First-principles data

crystal & system & method & remark & N–H bond length in charge state +1 [Å] & harmonic N-H stretch wavenumber, charge state +1 [1/cm] & anharmonic ν(N-H), q = +1 [1/cm] & harmonic N–deuterium stretch wavenumber, q = +1 [1/cm] & ν$_{anh}$(N-D), charge +1 [1/cm] \\
\hline
V_N carrying 2 extra H atoms near the Si$_{3}$N$_{4}$ interface with the polar faces of GaN & amorphous Si$_{3}$N$_{4}$ on GaN(000$\bar{1}$) (N face), interface no. 2, 1.4 Å from the interface into the Si$_{3}$N$_{4}$ & r2SCAN & one site in one model; this method missed its lab check & 1.024 & 3394 & 3241 & 2480 & 2398 \\